Calculated properties

Formula  Symmetry  Case  Functional  Result
SrCaScAgTe4  P2/m, No. 10  -  TPSS  mean atomic volume 30.7 Å³ per atom
Sb2TeSe2  C2/m, No. 12  -  HSE06+D3(BJ)  calculated electronic band gap 0.34 eV
V3Pd5  Cmmm  Ti substituting for V (next to 8 Pd and 4 V), 1 in 12  DFT-r2SCAN  lattice parameter a 7.718 Å; unit cell dimension b 7.810 Å; cell parameter along the c axis 3.773 Å; average bond length at the dopant site (12 nearest neighbors) 2.722 Å; lattice volume change on a per-atom basis 0.591 %
Pd7In  I4/mmm, No. 139  -  vdW-DF-cx  calculated electronic band gap 0.00 eV